Computed values

monoclinic LaMnF₆ [C2/c] by r2SCAN+U => magnetic moment 0.00 μB/atom
monoclinic K₂Ba₂SCl₄ [C2/m] by r2SCAN => magnetic moment 0.00 μB/atom
hexagonal Ge₃MoN₃ [P6̄m2] by r2SCAN => magnetic moment 0.00 μB/atom
tetragonal Mg₃Mn₂N₄ [I4/mmm] by r2SCAN => magnetic moment 0.00 μB/atom
hexagonal Sr₃SnOS₄ [P6₃/mmc] by r2SCAN => magnetic moment 0.00 μB/atom
trigonal Ga₂Ge₇ [P3̄m1] by r2SCAN => magnetic moment 0.00 μB/atom
hexagonal KAuTe [P6₃/mmc] by optB86b-vdW => magnetic moment 0.00 μB/atom
rhombohedral S [R3̄] by rev-vdW-DF2 => magnetic moment 0.00 μB/atom
orthorhombic SrCd₂O₃ [Immm] by r2SCAN => magnetic moment 0.00 μB/atom
orthorhombic NiPtS₂ [Pmmm] by r2SCAN+rVV10 => magnetic moment 0.00 μB/atom
trigonal BiAsS₃ [P3̄m1] by r2SCAN+rVV10 => magnetic moment 0.00 μB/atom
monoclinic Ti₂S₃ [P2₁/m] by r2SCAN+rVV10 => magnetic moment 0.00 μB/atom
VWS8 [P1] by r2SCAN+D4 => magnetic moment 0.00 μB/atom
Th2TaOs5O2 [I4/mmm] by r2SCAN => magnetic moment 0.00 μB/atom
MgB4ON4 [P3m1] by r2SCAN => magnetic moment 0.00 μB/atom
monoclinic NaTlBr₄ [P2₁/c] by r2SCAN+rVV10 => magnetic moment 0.00 μB/atom